rev-vdW-DF2//r2SCAN+rVV10 run on amorphous SiO₂ surface with an OH density of 4.1 nm⁻², tricarbonyl(trimethylenemethane)ruthenium adsorbed on a full inhibitor layer of butyl(dimethylamino)dimethylsilane (bound by SiMe2(nBu)(NMe2) + H* → SiC6H15* + C2H7N; 2.1 per nm²), 1.45 nm² cell (remark: not checked against measurements; one patch of a glass that a learned potential made; the slab has a lower form) finished: molecular E_ads, negative for exothermic adsorption = -0.39 eV